First-principles data

Q: What does r2SCAN meta-GGA give for amorphous As<sub>2</sub>Se<sub>3</sub> with one added Ru atom (in the +1 charge state, mean over the most stable site of each cell) (remark: this method missed its lab check; a learned potential made the glass; the guest binds to a flaw of the glass in some cells)?
A: The minimum interatomic distance to Ru is 2.38 angstrom.